DFT results

## rhombohedral Sc$_{4}$Ir$_{2}$Pd intermetallic (R$\bar{3}$m)
r2SCAN meta-GGA results
shear modulus: 50 GPa
Young's modulus: 133 GPa